{"compound": "Sc3In2B4", "space_group": "P-3m1", "method": "r²SCAN", "crystallographic density Dx [g cm⁻³]": 5.24, "energy relative to the most stable decomposition products [meV/atom]": 94, "cohesive energy of the solid [eV per atom]": 5.29, "DOS(EF) [per eV per atom]": 0.54}
{"compound": "triclinic Zr7LaSr16O32", "space_group": "#2", "method": "r2SCAN0", "crystallographic density Dx [g cm⁻³]": 5.12}
{"compound": "Pt2Nb4N3", "space_group": "R-3m", "method": "r²SCAN", "crystallographic density Dx [g cm⁻³]": 11.81, "cohesive energy of the solid [eV per atom]": 6.72, "DOS(EF) [per eV per atom]": 0.552}
{"compound": "orthorhombic Ni3SbAs", "space_group": "#38", "method": "r²SCAN", "crystallographic density Dx [g cm⁻³]": 8.65, "energy relative to the most stable decomposition products [meV/atom]": 71, "cohesive energy of the solid [eV per atom]": 4.06, "DOS(EF) [per eV per atom]": 0.57}